Calculated properties

Formula, Symmetry, Case, experiment, Theory, Remark, Result
Sc2SbSe, P4/mmm, -, -, DFT (PBEsol), -, formation energy per atom -1.31 eV per atom
Hf3Fe2Ni, P4/mmm, "ε_[100] = +1%, uniaxial", -, WC, -, average volume per atom 15.1 Å^3/atom
wurtzite AlAs, P63mc, -, "AlAs (F-43m): Poisson's ratio 0.27, longitudinal speed of sound 5.7 km/s (approximate, derived from GaAs/AlAs superlattice line frequencies with elastic model, along growth axis, Raman folded acoustic phonons); AlAs (cubic, F-43m): Debye temperature 417 K (300 K)", r2SCAN meta-GGA, -, C44 36.04 GPa; highest zone-center phonon frequency of the computed cell 368.1 cm⁻¹; Poisson's ratio from the Hill-averaged bulk and shear moduli 0.259; aggregate compressional wave velocity VP 6.040 km/s; polycrystalline transverse sound velocity 3.447 km/s; elastic Debye temperature θD 401.7 K
ScRhNiCu, F-43m, -, -, PET-OMat-S (machine-learned potential), -, lowest zone-center optical phonon frequency (negative if imaginary) 138.9 cm⁻¹
HfCu3, Pm-3m, lattice parameters set to VCu3 values, -, rSCAN, -, D(E) averaged from about 0.2 eV below to about 0.2 eV above EF 0.943 states/eV per atom; mean Fermi velocity ⟨vF⟩ 3.444 10⁵ m/s
BaSr3Ni4Si4, I4mm, -, -, r2SCAN meta-GGA, without LO-TO splitting, ω_max(Γ) 359 cm⁻¹
VW, Fd-3m, -, -, SOGGA11, -, average volume per atom 15.1 Å^3/atom
ordered TaGe0.5Si1.5, P4mm, -, -, DFT-LDA, -, average volume per atom 14.6 Å^3/atom
Ti2NiPd5, I4/mmm, -, -, EAM (force field), -, average volume per atom 15.3 Å^3/atom
CdMnTe2, Pmm2, -, -, MACE-MPA-0 (machine-learned potential), not the ground state, formation energy per atom -0.32 eV per atom
Ca2AsN3, Cmc21, -, -, DFT (PBEsol), doubtful, me* 0.93 m0
CaFeMnGe2, I-4m2, -, -, DFT (PBEsol), -, lowest zone-center optical phonon frequency (negative if imaginary) 121.0 cm⁻¹